First-principles data

single Nb adatom at a square-microfacet (A-type) step on the Ag(111) surface
functional: RPBE
remark: the adatom is metastable, as it's lower once it enters or rearranges the surface
energy at the step's foot relative to the terrace: -0.724 eV